Computed values

MoBaF₆ (#148) by r2SCAN+U → energy above the convex hull 66 meV atom⁻¹
Fe₂VTi₃ (#123) by DFT (r2SCAN) → energy above the convex hull 9 meV atom⁻¹, DOS at E_F 0.44 per eV per atom, band value of the electronic specific heat coefficient 6.24 mJ/(mol K²), density ρ 6.03 g/cc